According to r2SCAN+rVV10//rev-vdW-DF2, solid Ni(C8H16N3S2)2 (C8H16N3S2 has SMILES CCN(CC)C([S-])=NC(=S)N(C)C) (molecular crystal, space group P21/c, 2 formula units per primitive cell) (remark: the same calculation in rev-vdW-DF2 missed its lab check on differences between like compounds) has a molar sublimation enthalpy Δ_subH_m(298 K) of 225.4 kJ/mol.
At the optB86b-vdW on r2SCAN geometries level, Re hopping between interstitial positions in trigonal V2N (P-31m) (remark: not checked against measurements) shows an Em in the (001) plane of 1.61 eV, an Em (3D), upper bound of 2.26 eV and a transition-state solution energy of Re, highest saddle, vs. elemental bulk Re of 7.50 eV.
At the optB88-vdW on rev-vdW-DF2 geometries level, an ordered monolayer of the phosphonic acid C8H19O3P (R-PO(OH)2 → RPO3H* + ½ H2, R = octyl) on bare RuAl(110) (3.19 molecules per nm², 2 per cell) (remark: not checked against measurements; r2SCAN+rVV10's magnetism here may be an artefact) shows a ΔE_rxn per molecule (vs uncoated surface + gas, negative if favourable) of -2.95 eV.
According to GGA-PBEsol, Sb hopping between interstitial positions in zinc-blende InP (path: the lowest for long-range travel, charge +3) (remark: a rival form or path lies close; the same calculation in r2SCAN missed its lab check) has a lowest eigenvalue of the saddle-point elastic dipole tensor relative to the orientation-averaged ground state (positive for lattice expansion) of -5.1 eV, an intermediate principal component of the activation elastic dipole, saddle point minus orientation-averaged ground state (positive if it expands the crystal) of -4.5 eV and a ΔP_max, largest principal elastic dipole of the transition state after subtracting the orientation-averaged ground-state dipole (positive for dilatation of the crystal) of 5.1 eV.
At the transition-state theory with Eckart tunneling on ωB97M-V//ωB97X-D3(BJ) level, the gas-phase ligand exchange TaI5 + BCl3 → TaClI4 + BCl2I (remark: not checked against measurements) shows a base-10 logarithm of the high-pressure-limit probability of reaction per collision at 100 °C of -7.5, a base-10 logarithm of the high-pressure-limit probability of reaction per collision at 200 °C of -7.1, a base-10 logarithm of the high-pressure-limit probability of reaction per collision at 300 °C of -6.8 and a base-10 logarithm of the high-pressure-limit probability of reaction per collision at 400 °C of -6.6.
According to r2SCAN-D4//ωB97X-D3(BJ), the gas-phase dissociative ionization e⁻ + ScH(NMe2)2 → ScH(NMe2)⁺ + NMe2 + 2 e⁻ (remark: not checked against measurements) has a thermodynamic energy threshold E_thr at 0 K of 9.44 eV.
At the PBEsol on HSE06 geometries level, Ga on As's site next to N on As's site in zinc-blende GaAs (F-43m) (charge +1, spin 1/2, about C1 symmetry, nucleus: Ga with 1 N at 2.03 Å, 1 Ga at 2.46 Å and 2 As at 2.54 to 2.58 Å, 2.46 Å from the atom with the most spin) (remark: rough, as it's sensitive to the k-mesh; the isotropic part lacks core polarization) shows a gallium-69 contact hyperfine constant of 64.4 MHz and an axial hyperfine coupling constant b of ⁶⁹Ga (with A∥ = a + 2b) of 12.6 MHz.
At the LDA level, Zn-doped rock-salt CaO (8 Zn replacing Ca in 16 formula units) (one quasi-random cell, stress-free, space group P1, pseudocubic axes a ≤ b ≤ c) (remark: the same calculation in PBEsol on the r2SCAN+rVV10 structure missed its lab check) shows an ε∞ along a of 4.50, a high-frequency relative permittivity ε∞ in the b direction of 4.44 and a clamped-ion dielectric constant in the c direction of 4.43.
According to DD-PBE0 on HSE06 geometries, the N_i defect in bixbyite In2O3 (charge +2, spin 1/2, about C1 symmetry) has a sum of In atomic spin populations of 0.02 electrons, a sum of N atomic spin populations of 0.64 electrons and a sum of O atomic spin populations of 0.34 electrons.
At the HSE06 on r2SCAN geometries level, an O atom (bonded to 2 In and 1 Zn; 3.23 Å from the defect) at interstitial H (charge +1; as a hydroxyl; nearest metals Zn at 2.5 Å, In at 2.6 Å, In at 2.6 Å, In at 2.7 Å and In at 3.1 Å) in amorphous In-Zn-O with In:Zn = 1:1 (remark: such values missed their lab check; a learned potential made the glass; includes a lasting rearrangement of the glass) shows a ¹⁷O C_Q of 5.42 MHz.
According to ωB97M-V/SMD//B3LYP-D4, the aqueous reaction of water with the SiO2 model cluster Si(OSiH3)(OH)2-OSiH3 that breaks the Si–O bond (4 further explicit waters, in pure water, associative path) (remark: this method missed its lab check) has a Δ‡G at 25 °C (greatest increase from the reactants or any preceding local minimum) of 81.1 kJ/mol and a log10(k_Eyring/s⁻¹) per bond at 25 °C in pure water of -1.4.
According to DD-PBE0 on HSE06 geometries, Hf on Ge's site in alpha-quartz GeO2 (P3121) (charge +1, spin 1/2, about C1 symmetry, nucleus: O with 1 Ge at 1.74 Å and 1 Hf at 1.90 Å, 3.05 Å from the atom with the most spin) has a ¹⁷O isotropic hyperfine coupling constant of -5.88 MHz, an anisotropic part b of the ¹⁷O hyperfine interaction (A∥ = a_iso + 2b) of -6.74 MHz, a ¹⁷O quadrupolar coupling constant CQ of -4.44 MHz and a site spin magnetisation (Voronoi-cell integration) of 0.038 electrons.